Within r2SCAN+rVV10, Mo on In's site in zinc-blende InP in F-43m is found to have a Bader charge on Mo for defect charge state q = +1 of 1.09 e and a Bader charge on Mo for defect charge state q = -1 of 0.85 e.

Within ωB97M-V/SMD//B3LYP-D4, the cleavage of the Si-O bond in the hydrogen silsesquioxane model cluster SiH₂(OSiH₃)-OSiH₃ by aqueous H₃PO₄ (3 further explicit waters, etchant at 1 mol/L, associative path) (remark: this method missed its lab check) is found to have a G_rel of the reactant complex (RC) at 25 °C, with the infinitely separated reactants set to zero of 30.9 kJ mol⁻¹, a G_rel of the 1st TS (forming Si–O bond, 25 °C, zero at separated reactants) of 66.6 kJ mol⁻¹, a G_rel of the 1st intermediate (adduct, T = 25 °C, referenced to separated reactants) of 65.5 kJ mol⁻¹, a relative free energy of the second transition structure (H transfer) at 25 °C, with the sum of the isolated reactants set to zero of 69.1 kJ mol⁻¹, a G(INT2, adduct) − G(separated reactants) at 25 °C of 60.4 kJ mol⁻¹ and a product-complex free energy at 25 °C, referenced to the free reactants of 42.2 kJ mol⁻¹.

monoclinic (P21/c) Hf0.5Zr0.5O2 with Mo on 12.5% of the cation sites and compensating vacancies on 6.25% of the cation sites (stress-free, one quasi-random Zr14Hf12Mo4O64 cell) was studied in r²SCAN, where its mean static dielectric constant at fixed strain equals 20.7, its lowest principal low-frequency permittivity at constant strain, electronic plus ionic equals 16.9, its intermediate principal component of the static permittivity tensor (clamped) equals 21.8 and its highest principal static relative permittivity at constant strain equals 23.4.

Within r2SCAN+rVV10, Y,Si-codoped polar orthorhombic (Pca2_1) HfO₂ with Y on 12.5% and Si on 6.25% of the cation sites and compensating vacancies on 3.12% of the O sites (stress-free, one quasi-random Hf26Y4Si2O62 cell, single domain, axis 1 the long one and 3 along the polarization as counted from fluorite) (remark: not checked against measurements; the polar phase is strongly distorted; functionals disagree widely) is found to have a piezoelectric tensor component e33 of -1.58 C/m².

Bis(ethylcyclopentadienyl)ruthenium adsorbed on a full inhibitor layer of aniline (bound by aniline + OH* → C6H6N* + H2O; 3.9 per nm²) on a-Ta₂O₅ with an OH site density of 4.7 sites/nm² (1.27 nm² cell, gas at 10 Pa) was studied in transition-state theory on ωB97M-V//r2SCAN+rVV10 (remark: not checked against measurements; one patch of a glass that a learned potential made; the slab has a lower form; with estimated vibrations), where its log10(equilibrium coverage) of the molecularly adsorbed species at 250 °C, as a fraction of sites and with reactions neglected equals -6.8.

MoO2Cl2 adsorbed on a full inhibitor layer of (dimethylamino)trimethylsilane (bound by SiMe3(NMe2) → SiC3H9* + C2H6N*; 1.3 per nm²) on clean (001) surface of C54-TiSi₂ (1.57 nm² cell) was studied in optB88-vdW//r2SCAN+rVV10 (remark: not checked against measurements; the slab has a lower form), where its molecular ΔE_ads (negative for binding) equals -4.59 eV.

Ruddlesden-Popper Sr₂TiO₄ with 1 La_Sr + 1 Sc_Ti in a supercell of 4 formula units (lowest arrangement found, stress-free, space group P1, the ideal Ruddlesden-Popper cell's axes a ≤ b) was studied in PBEsol on r2SCAN+rVV10 geometries (remark: not checked against measurements), where its site-averaged aa component of the Ti Born effective charge tensor equals 6.60 e, its mean Born charge of titanium in the b direction equals 6.65 e, its avg. Ti Born effective charge (BEC, cc component) equals 5.02 e, its site-averaged aa component of the Sc Born effective charge tensor equals 4.72 e, its mean Born charge of scandium in the b direction equals 4.90 e and its avg. Sc Born effective charge (BEC, cc component) equals 3.71 e.

Within r2SCAN+rVV10, (0001)-oriented wurtzite Al₀.₆₇Sc₀.₃₃N between short-circuited nitrogen-terminated ZrN(111) electrodes (8 cation planes thick, ordered alloy with zigzag chains of the rarer cation, rock-salt ZrN strained to fit the film, abrupt single-domain model) (remark: not checked against measurements; an electrode reconstructed) is found to have an out-of-plane polarization P_z of the film's central structure, evaluated at zero field with the nonpolar layered hexagonal phase as the reference of 101.6 μC/cm2, a mid-film electric displacement of 99.3 μC/cm2 and a perpendicular strain ε_⊥ at the centre of the film, measured from bulk with the same in-plane lattice of -0.5 %.

Within DD-PBE0 on HSE06 geometries, the Sn-Zn pair (Sn_Si–Zn_Si) in diamond cubic Si (charge -1, spin 1/2, about C3v symmetry, nucleus: Sn with 3 Si at 2.53 to 2.54 Å and 1 Zn at 2.66 Å, part of the defect and with the most spin) is found to have a site spin magnetisation (Voronoi-cell integration) of 0.270 electrons.

Within DD-RSH-CAM, Ta in an interstitial position in monoclinic ZrO₂ (remark: a lower state may be missing; a further charge may be stable; this method missed its lab check) is found to have a highest stable charge state of 5 e and a q_min (lowest stable charge state) of 0.00 e.

Within r2SCAN+rVV10, defect-pyrochlore-structured BiAlO₃ (stress-free) (remark: not checked against measurements; the defect-pyrochlore cell's phonons weren't tested) is found to have a total energy with respect to the perovskite phase of 550.4 meV per formula unit.

Within RPBE//rev-vdW-DF2, cyclo[CCHCHCH(O)CHCH]* + O* → cyclo[CCCHCH(O)CHCH]* + OH* on Ru(101̄5) (remark: not checked against measurements) is found to have a reaction energy with each species adsorbed separately of 0.40 eV.